First-principles data

hcp Lu; DFT (r2SCAN); 5d-projected local density of states at the Fermi level per eV per lutetium atom: 0.72; 4f-projected local density of states at the Fermi level per eV per lutetium atom: 0.002
CoIrAs6 [C2/m]; DFT (r2SCAN); 3d-projected local density of states at the Fermi level per eV per cobalt atom: 0.008; 5d-projected local density of states at the Fermi level per eV per iridium atom: 0.001; 4s-projected local density of states at the Fermi level per eV per arsenic atom: 0.001; 4p-projected local density of states at the Fermi level per eV per arsenic atom: 0.001